porous carbon-doped oxide (SiCOH) with a methyl-to-silicon ratio of 2:3 (Si27C18O45H54 supercell), reaction Si-O + HBr → Si-Br + H-O of one molecule with one Si-O bond, product structure, for one Si–O bond (1.64 Å, Si–O–Si angle 133°) chosen for a low-lying TS, with 3 O and 1 C around the attacked Si and 2 Si around the leaving O by r2SCAN+rVV10 (remark: the glass is a bond-switching model) => QTAIM charge of the attacked Si center 3.02 e, Bader charge of the leaving oxygen -1.47 e, atoms-in-molecules (AIM) net charge of the molecule's bromine -0.71 e, atoms-in-molecules (AIM) net charge of the transferred hydrogen 0.64 e
hydrogenated a-SiCN containing 39 atom % H (Si36N22C28H54 supercell), reaction Si-H + CH3OH → Si-OCH3 + H2 of one molecule with one Si-H bond, at one 1.49 Å bond picked for a low product, with the attacked Si bonded to 1 H, 1 N and 2 C, and the leaving H to 1 Si, at the transition state by r2SCAN+rVV10 (remark: the glass is a bond-switching model) => QTAIM charge of the attacked Si center 2.88 e, Bader charge of the leaving hydrogen -0.62 e, atoms-in-molecules (AIM) net charge of the molecule's oxygen -1.28 e, atoms-in-molecules (AIM) net charge of the transferred hydrogen 0.56 e
hydrogenated amorphous silicon carbide (SiC:H) with 42% H (modelled as Si40C44H60), reaction Si-Si + NH3 → Si-NH2 + H-Si of one molecule with one Si-Si bond, at one 2.39 Å bond picked for a low product, with the attacked Si bonded to 1 H, 2 C and 1 Si, and the leaving Si to 2 C and 2 Si at angles of 95°, 115° and 130° to the bond, before the molecule comes by r2SCAN+rVV10 (remark: the glass is a bond-switching model) => QTAIM charge of the attacked Si center 2.00 e, Bader charge of the leaving silicon 1.65 e